Simulation summary

## hexagonal lanthanum sesquioxide, (N_O–Zr_La) defect complex, charge +1, spin 1/2, on the O site with 6 La at a mean 2.73 Å, about C1 symmetry, nucleus: Zr with 5 O at 2.05 to 2.22 Å and 1 N at 2.34 Å, part of the defect, 2.34 Å from the atom with the most spin
DD-PBE0 on HSE06 geometries results
remark: this charge is never the stable one; the isotropic part lacks core polarization
⁹¹Zr anisotropic hyperfine coupling constant b (A∥ = a + 2b): -0.55 MHz

## Si0.5Ge0.5(100), with OH on each dimer's Si and H on its Ge, on alternate sides of the row, etch step (*GeH)(*Si)2Si(OH) + HF(g) → (*Si)2SiF(OH) + *GeH2 (HF breaking the Si-Ge dimer bond), at a site where one Si atom starts bonded to O at 1.66, Si at 2.35, Si at 2.37, Ge at 2.47 Å, 1.22 nm² cell
transition-state theory on r²SCAN+rVV10 results
remark: this method missed its lab check on barriers; one random arrangement of the alloy
log10 of the gas-surface reaction rate per open site in s⁻¹ at 1 Torr and 250 °C, gas phase as the initial state: -5.6
log10 of the gas-surface reaction rate per open site in s⁻¹ at 1 Torr and 600 °C, gas phase as the initial state: -2.1
log10 of the first-order rate constant in s⁻¹ for reaction of the adsorbed reactant at 25 °C: -13.2
log10 of the first-order rate constant in s⁻¹ for reaction of the adsorbed reactant at 250 °C: -2.0
log10 of the first-order rate constant in s⁻¹ for reaction of the adsorbed reactant at 600 °C: 4.0

## β-Si3N4(0001) with 6.0 NH2 and 6.0 NH per nm², reaction N-Al(NH2)(OiPr)* + NH3 → N-Al(NH2)2* + iPrOH (co-reactant's ligand exchange; following N-H* + AlMe2(OiPr) → N-AlMe(OiPr)* + CH4 and then N-AlMe(OiPr)* + NH3 → N-Al(NH2)(OiPr)* + CH4; the grafted Al is bonded to one N and two NH2 of the surface), 1.50 nm² cell
RPBE//r²SCAN+rVV10 results
remark: r2SCAN+rVV10 missed its lab check on barriers; other bonds change too
ΔE‡ relative to the adsorbed reactants: 2.03 eV

## indium gallium zinc oxide (InGaZnO4) (P2/m, monoclinic), Os_Ga defect, Ga and Zn ordered in rows, charge 0, spin 3/2, about Cs symmetry, nucleus: Zn with 4 O at 1.96 to 2.01 Å, 3.54 Å from the atom with the most spin, mean of 2 alike
PBEsol on HSE06 geometries results
remark: the sign means little, as η is near 1
quadrupole coupling constant of ⁶⁷Zn: 5.77 MHz

## interstitial H near the interface of SiO2 on relaxed Si0.25Ge0.75(001), amorphous SiO2 layer, 5.7 Å away from interface 2, bonded to 1 oxygen when the charge is +1 and to 1 silicon when it is -1
TASK results
remark: one site in one model; its depth differs with its charge; the same calculation in HSE06 missed its lab check
effective Hubbard correlation energy U of the defect at charge 0: -1.23 eV

## bare Ti(0001), surface Ti atom (bonded to 9 Ti, and to Cl of the adsorbate; level with the adsorbate-free surface's top heavy atom; one of 5 alike) beside the adsorbed product of the step WCl5 → WCl4* + Cl*, coverage 0.84 per nm²
RPBE ΔSCF on r²SCAN+rVV10 geometries results
remark: its lab check passed, but had no case like this; the product may have lower forms
binding energy of the Ti 2p3/2 photoemission line (zero at the Fermi level, calibrated using one measured line): 453.76 eV
XPS chemical shift of Ti 2p3/2 from the substrate component: 0.02 eV

## hafnium diboride (HfB2) (P6/mmm, hexagonal), vacancy-assisted niobium migration, Hf-site substitutional–vacancy pair, vacancy also on the Hf site
r²SCAN results
Bader charge of Nb in the lowest-energy configuration: 1.40 e
local magnetic moment on Nb in the most stable configuration: 0 μB
ground-state relaxation volume: -5.6 Å3
shortest Nb-B distance in the lowest-energy state: 2.47 Å
shortest Nb-Hf distance in the lowest-energy state: 3.10 Å

## Si(100)-(2×1), with one H on each dimer atom, band of the wag of H bonded to two B (mixed with the motion of the slab's own bonds; Si-B stretch of BH bonded to B and Si; the lower in wavenumber of 2 such; one mode per cell) at the reacting site after the step Si-H* + B2H6 → Si-B2H5* + H2, 1.2 nm² cell
PBEsol results
remark: not checked against measurements; the product may have lower forms; rough, from few k-points
IR intensity per cell summed over both in-plane directions: 35 km/mol